Computed values

When the N–N complex (N_O–N_O) in o-hafnium(IV) oxide (Pca21, orthorhombic) (charge +1, spin 1/2, on the O site with 3 Hf at a mean 2.10 Å and the O site with 3 Hf at a mean 2.10 Å, about C1 symmetry, nucleus: Hf with 6 O at 2.04 to 2.25 Å and 1 N at 2.35 Å, 3.2 Å from the atom with the most spin) is calculated with PBEsol on HSE06 geometries (remark: the electron may be partly the host's own; the isotropic part lacks core polarization), the A_iso(¹⁷⁷Hf) is 79.4 MHz and the ¹⁷⁷Hf dipolar HFC A_dip (A∥ = A_iso + 2A_dip) is 5.83 MHz.